Ce2Se2BrCl (P-4m2, No. 115), ε_[001] = +1%, uniaxial / PBEsol+SOC / DOS within ~0.2 eV of EF 2.765 states/eV per atom / largest atomic spin magnetic moment 0.869 μ_B / largest magnitude of the atomic orbital moment μL 1.069 μ_B
SnGeO4 (I-4m2, No. 119) / PBEsol / atomic volume 12.1 Å3/atom
Ti2PtAl3 (P6_3/mmc, No. 194), biaxially strained by +2% in the (0001) plane / EAM (force field) / atomic volume 16.8 Å3/atom
Cu4AgAl5 (P4/mmm, No. 123), ε_[110] = -1.2%, uniaxial / r2SCAN / atomic volume 13.7 Å3/atom
NaCrTe2 (P-3m1, No. 164) / r2SCAN / E_form -0.77 eV per atom
Ag2ZnSnS2Te2 (P1, No. 1) / r2SCAN / DOS within ~0.4 eV of EF 0.310 states/eV per atom
La2Rh4FeP3 (P-4m2, No. 115) / rMGGAC / DOS within ~0.2 eV of EF 0.525 states/eV per atom / near-EF spin polarization -35.93 % / largest atomic spin magnetic moment 3.073 μ_B
K2BaMnV2O8 (P-3m1, No. 164) / AM05+U / electron band mass 2.19 m_0
TaCo4Si5 (P4/mmm, No. 123), cell parameters taken from TaCo4Al5 / PBEsol / bulk modulus K 152 GPa
C26H26Cl2N2S3 (P-1, No. 2) / TM (remark: doubtful: it includes the strain energy of another functional's geometry) / E_form -0.07 eV per atom
Au3BrI2 (Imm2) / TASK / harmonic average of the effective mass of holes over crystal directions 0.535 m_0
Cr4Fe2AlGa (Pmmn, No. 59), biaxially strained by -1% in the (010) plane / r2SCAN / DOS within ~0.4 eV of EF 0.712 states/eV per atom / average in-plane normal stress (+ tensile, − compressive) -5.134 GPa